Compound & Space group & System & Theory & Remark & Result \\
\hline
Sn2TiNbO6 & No. 123 & - & DFT-LDA & - & density of states within about 0.2 eV of the Fermi level 0.269 states/eV per atom \\
cubic tantalum nitride & - & - & GGA-PBE & doubtful & density of states within about 0.2 eV of the Fermi level 0.382 states/eV per atom \\
Lu2RuFeSi2 & P-4m2 & - & LDA (VWN) & - & density of states within about 0.2 eV of the Fermi level 0.733 states/eV per atom \\
hcp Ta & P63/mmc & - & GGA-PBE & - & density of states within about 0.2 eV of the Fermi level 1.274 states/eV per atom; mean Fermi velocity 4.972 10⁵ m/s \\
purple plague (AuAl2) & Fm-3m & on the lattice of AuGa2 & optB88-vdW & - & density of states within about 0.2 eV of the Fermi level 0.324 states/eV per atom; mean Fermi velocity 10.79 10⁵ m/s; shear modulus (Hill average) 33.32 GPa; Young's modulus (Hill average) 85.66 GPa; elastic constant C11 97.08 GPa; elastic constant C12 51.35 GPa \\
AuPb2Sn2 & No. 41 & - & GGA-PBE & - & density of states within about 0.2 eV of the Fermi level 0.494 states/eV per atom \\
PtCuAl2 & P21 & +3.6% shear strain between [100] and [010] & GGA-PBE & - & density of states within about 0.2 eV of the Fermi level 0.254 states/eV per atom \\
Zr2NbMo2C5 & I4/mmm & - & r2SCAN meta-GGA & - & density of states within about 0.2 eV of the Fermi level 0.382 states/eV per atom \\
Co3PdGeSi3 & No. 6 & - & GGA-PBEsol & - & density of states within about 0.2 eV of the Fermi level 0.358 states/eV per atom \\
ordered Ta0.8Nb0.2C & No. 166 & -2% uniaxial strain along [0001] & TPSS & - & density of states within about 0.2 eV of the Fermi level 0.350 states/eV per atom \\
Nb3WS4Se4 & - & sheet, +2% uniaxial strain in its plane, at right angles to a shortest lattice vector & WC & - & density of states within about 0.2 eV of the Fermi level 0.616 states/eV per atom \\
TaWSe4 & No. 187 & +1.5% biaxial strain in the (0001) plane, other dimensions held & PBE+D3(BJ) & - & density of states within about 0.2 eV of the Fermi level 0.420 states/eV per atom; energy relative to the unstrained cell 6.106 meV/atom; mean in-plane stress, positive in tension 3.252 GPa \\
ordered Sn0.4Ge0.2Si0.4 & No. 44 & -1.2% uniaxial strain along [100] & DFT-LDA & - & density of states within about 0.2 eV of the Fermi level 0.055 states/eV per atom; energy relative to the unstrained cell 1.252 meV/atom; uniaxial stress, positive in tension -1.281 GPa \\
PdCoOS & R3m & +2.4% uniaxial strain along [0001] & r2SCAN meta-GGA & doubtful & density of states within about 0.2 eV of the Fermi level 0.280 states/eV per atom \\
La2MoN2O2 & No. 187 & - & GGA-PBEsol & - & density of states within about 0.2 eV of the Fermi level 0.290 states/eV per atom \\
ordered Zr0.75Ti0.25Si & No. 6 & - & GGA-PBE & - & density of states within about 0.2 eV of the Fermi level 0.283 states/eV per atom \\
CuPt-ordered GaAs0.5Sb0.5 & - & - & GGA-PBE & doubtful & density of states within about 0.2 eV of the Fermi level 0.021 states/eV per atom \\
Eu2CdZn & P4/mmm & at 3 GPa & LDA (VWN) & doubtful & density of states within about 0.2 eV of the Fermi level 1.278 states/eV per atom; spin polarisation near the Fermi level 63.25 % \\
LaYAl4 & F-43m & - & DFT-LDA & - & density of states within about 0.2 eV of the Fermi level 0.669 states/eV per atom \\
LaPd2Si & No. 166 & - & GGA-PBEsol & - & density of states within about 0.2 eV of the Fermi level 0.518 states/eV per atom; mean Fermi velocity 5.720 10⁵ m/s \\
NbMo & No. 65 & at 8 GPa & r2SCAN meta-GGA & - & density of states within about 0.2 eV of the Fermi level 0.577 states/eV per atom; mean Fermi velocity 8.127 10⁵ m/s \\
SnSeTe & P-3m1 & - & rVV10 & - & density of states within about 0.2 eV of the Fermi level 0.549 states/eV per atom \\
MnFeCoNi & No. 47 & - & GGA-PBE & - & density of states within about 0.2 eV of the Fermi level 0.943 states/eV per atom; spin polarisation near the Fermi level -60.84 %; largest spin moment on one atom 3.178 μB \\
corundum-type titanium(III) oxide & No. 167 & +1.5% uniaxial strain along [0001] & r2SCAN meta-GGA & doubtful & density of states within about 0.2 eV of the Fermi level 0.400 states/eV per atom \\